Calculated properties

formula  space group  theory  result
Cs2PbH4  I4/mmm  PBEsol+SOC  lowest zone-center optical phonon frequency (negative if imaginary) -1145 cm^-1
orthorhombic K3Br2Cl  Cmcm, No. 63  PBEsol  lowest zone-center optical phonon frequency (negative if imaginary) 60.45 cm^-1; average electronic part of the relative permittivity 2.543; directionally averaged long-wavelength refractive index 1.595
rhombohedral Al2GaScO6  R3m, No. 160  r2SCAN  lowest zone-center optical phonon frequency (negative if imaginary) 117.7 cm^-1; average electronic part of the relative permittivity 3.621; directionally averaged long-wavelength refractive index 1.903; signed birefringence (n_ε − n_ω) -0.060
ZrZn5  Cmmm  HSE06  lowest zone-center optical phonon frequency (negative if imaginary) 88.71 cm^-1